First-principles data

Task: estimate the CAM-B3LYP result for Sr6ZrO8 in Fm-3m (+4.5% uniaxial strain along [111]).
Answer: calculated smallest valence-to-conduction band gap at the same k-point 8.111 eV

Task: estimate the HSE12s result for Ir3Co in Pm-3m (remark: doubtful: a missing or small moment may come from starting with too little spin, or none; without LO-TO splitting).
Answer: highest Γ-point phonon frequency 207 cm⁻¹

Q: What does r2SCAN meta-GGA give for Lu2ScBiO6 in R3?
A: The volume is 13.8 A^3/atom.

Q: What does WC give for Lu₂AsBi in R3̄m?
A: The calculated Eg is 0.00 eV.

Task: estimate the GW (G₀W₀@r2SCAN) result for RhAgS₂ in R3̄m.
Answer: calculated Eg 1.30 eV

Task: estimate the DFT (PBEsol) result for TaNb2Rh3 in P4/mmm.
Answer: product of resistivity and electron mean free path in the ab plane 5.915 10⁻¹⁶ Ω m², ρλ along the c-axis 6.689 10⁻¹⁶ Ω m², ν (Hill average) 0.340, polycrystalline longitudinal sound velocity 5.494 km/s, transverse elastic wave velocity in the polycrystal 2.706 km/s and Debye temperature from elastic constants 363.9 K

Q: What does DFT-LDA give for Na2CaCl4 in Cmmm?
A: The transverse elastic wave velocity in the polycrystal is 2.357 km/s and the Debye temperature from elastic constants is 273.2 K.

Task: estimate the r2SCAN meta-GGA result for TiHfPb₂O₆ in Imm2 (at a pressure of 4 GPa).
Answer: softest optical mode frequency at q = 0 (negative if unstable) 39.74 cm⁻¹

Task: estimate the HSE06 hybrid DFT result for AgPtEuGe₂ in I4̄m2 (remark: not the ground state; without LO-TO splitting).
Answer: highest Γ-point phonon frequency 219 cm⁻¹

Task: estimate the HSE06 hybrid DFT result for AgAsSe2 in R3m.
Answer: calculated smallest valence-to-conduction band gap at the same k-point 1.060 eV
In experiments on AgAsSe2 (rocksalt (B1), Fm-3m), the band gap is 0.9 eV.

Q: What does r2SCAN meta-GGA give for ordered Cd₀.₆Hg₀.₄S in R3m?
A: The ρ is 5.819 g/cm3, the average nearest-neighbor distance is 2.551 Å, the unit-cell edge length a is 4.172 Å, the unit-cell edge length c is 51.03 Å and the ⟨d⟩ from the Hg site to its 4 NNs is 2.563 Å.

Task: estimate the HISS+SOC result for BaW2S6 in C2/m.
Answer: softest optical mode frequency at q = 0 (negative if unstable) 31.75 cm⁻¹

Task: estimate the PBEsol+D3(BJ) result for Li₄RbCsBr₆ in C2/m.
Answer: electron band mass 0.34 m_0

Task: estimate the r2SCAN+D3(BJ) result for SnBiTe3 in R-3.
Answer: softest optical mode frequency at q = 0 (negative if unstable) 31.12 cm⁻¹

Task: estimate the HSE03+SOC result for TaB3 in C2/m.
Answer: near-Fermi-level density of states (DOS, window half-width ≈ 0.2 eV) 0.140 states/eV per atom

Q: What does LAK give for Bi₂RbCsS₄ in C2 (+3.6% [100]/[010] shear strain)?
A: The calculated smallest valence-to-conduction band gap at the same k-point is 2.200 eV.

Task: estimate the DFT (PBEsol) result for Mg4AuGa in I422.
Answer: volume 19.9 A^3/atom

Task: estimate the PET-OMAD-S (machine-learned potential) result for ordered Hf₀.₅Zr₀.₅Cu in P4mm.
Answer: ΔEf -0.16 eV atom⁻¹

Task: estimate the DFT (PBEsol) result for BaLiSF in P4/nmm.
Answer: static dielectric constant ε0 11.3

Task: estimate the HSE06 hybrid DFT result for ScRbTe₂ in P6₃/mmc.
Answer: volume 34.2 A^3/atom

Q: What does HISS give for HfTeH₂ in R3m?
A: The calculated Eg is 1.11 eV.

Q: What does rVV10 give for TiMoSe₄ in P6̄m2?
A: The softest optical mode frequency at q = 0 (negative if unstable) is 20.98 cm⁻¹.

Task: estimate the DFT (PBEsol) result for Ga₂ZnSiAsP₃ in Cm.
Answer: largest normal-mode wavenumber at the simulation cell's Brillouin-zone center 464.7 cm⁻¹ and E_mix (ref. ZnGa₂SiAs₄ and ZnGa₂SiP₄, both I4̄2m) 3.889 meV atom⁻¹

Task: estimate the GFN1-xTB (tight binding) result for Al₂GaInP₄ in Amm2.
Answer: volume 22.7 A^3/atom